Simulation summary

Calculations on orthorhombic AlZr3P [Cmcm, No. 63] with optB86b-vdW (remark: doubtful: it includes the strain energy of another functional's geometry) yield a formation energy of -0.76 eV per atom.